Calculated properties

monoclinic ferroelectric tin hypothiodiphosphate by a switching path (energies and Berry phases in r2SCAN+rVV10) -> intrinsic coercive electric field Ec 5.9 MV/cm
MoTcB2C (P6_3mc) by time-dependent LDA -> main peak position of the TDDFT energy-loss function 27.2 eV
Hf2PS (P-6m2) by DFT-PBEsol -> logarithmic average phonon frequency ω_log 18.7 meV, London penetration depth λL in the clean limit 62 nm, intrinsic coherence length ξ0 363 nm, spread of SC gap Δ(k) over the FS 50 %, electron–phonon coupling constant times mean square phonon energy 279 meV²
AgBr5Cl4 (P-4) by r2SCAN+rVV10 -> calculated bandgap energy 1.79 eV
Mg2PtCd (Fm-3m), wavelength: 633, thickness: 10 by DFT-PBEsol -> color coordinate b* 5, C* (CIE L*C*h) 6, solar absorptance of a flat surface 23 %, luminous transmittance in daylight (10 nm film) 24 %, width of the hyperbolic energy window 0.00 eV, difference in reflectivity between polarization directions at a wavelength of 633 nm 0 points
GeAsP (Cmc2_1) by r2SCAN+rVV10 -> ρ_calc 4.14 g cm⁻³, decomposition energy (negative if stable) 3 meV per atom, cohesion energy 3.59 eV per atom
K2NaInSb2 (Cmce) by r2SCAN+rVV10 -> enthalpy of formation -0.62 eV per atom
AcCdSb (P63/mmc) by DFT-r2SCAN -> width of the hyperbolic energy window 0.00 eV, C* (CIE L*C*h) 8, L* 74, a* (+ red, − green) 7, color coordinate b* 4, smallest principal value of ħω_p 2.67 eV
KLi2F3 (I4/mmm) by r2SCAN+rVV10 -> static dielectric constant ε0 7.3
NaCrSe2 (R-3m) by r2SCAN, averaged at 300 K -> average hole effective mass 2.10 mₑ
LuCo2Si2 (I4/mmm) by DFT-r2SCAN -> V/N 13.9 Å3/atom
NaAlTe2 (I4/mcm) by DD-RSH-CAM with spin-orbit coupling -> calculated DD-RSH-CAM Eg(min. direct) − Eg(fundamental) 0.10 eV